Computed values

According to BEEF-vdW, Cd3Zn4O7 (Cm) has a calculated E_LUMO − E_HOMO of 0.032 eV. At the HSE level, Sr3Ca3Sn10 (C2) shows an E_form of -0.5 eV per atom.